Crystal, Symmetry, Case, Functional, Remark, Surface formation energy [J/m^2]
Ta2NbMo3, P4/mmm, "(110) surface, 9.0 Å film", PET-OMat-S (machine-learned potential), -, 2.58
Fe2Co3, R-3m, "(0001) surface, 4.0 Å film", HSE06, doubtful: it includes the strain energy of another functional's geometry, 2.48
Ba₅Mg(100) surface, C2/m, t_film = 13.6 Å, PBEsol, -, 0.36
HfZrMoZn, F-43m, "(110) surface, 4.7 Å film", PET-OMAD-S (machine-learned potential), -, 1.84
Mn3Fe4, I4/mmm, "(101) surface, 8.2 Å film", r2SCAN, "doubtful: the cells may differ in a second way, such as a distortion that only some of them made, so their differences needn't come from the stated change", 1.46
FrICl₂(112̄0) surface, R3̄m, t_film = 9.5 Å, PBEsol, -, 0.08
LaYNi₄Sn₂(112̄0) surface, P6̄m2, t_film = 6.5 Å, HSE06, doubtful: it includes the strain energy of another functional's geometry, 1.38
ordered CdSe₀.₈Te₀.₂(100) surface, I4̄, t_film = 9.7 Å, PET-OMat-S (machine-learned potential), -, 0.48
Ti₆ZnTe₂(101̄0) surface, P6̄2m, t_film = 12.2 Å, PET-MAD-S 1.6 (machine-learned potential), -, 1.38
BaIn4Sb2, C2/m, "(010) surface, 7.6 Å film", PBEsol, -, 0.42
Na₃NbSe₄(001) surface, I4̄3m, t_film = 11.0 Å, HSE06, -, 0.18
NaYSSe(112̄0) surface, R3m, t_film = 6.0 Å, LDA, doubtful: it includes the strain energy of another functional's geometry, 1.04
CaMg5Ag2, Immm, "(100) surface, 9.0 Å film", r2SCAN+SOC, doubtful: it includes the strain energy of another functional's geometry, 0.79
NaAcPo2, R-3m, "(11-20) surface, 9.6 Å film", PET-MAD-S 1.6 (machine-learned potential), -, 0.57
YSc₄Ir₅(101) surface, P4/mmm, t_film = 9.5 Å, r2SCAN+rVV10, -, 2.64
GeSiCSn(100) surface, Pmm2, t_film = 16.2 Å, MS1, doubtful: it includes the strain energy of another functional's geometry, 0.62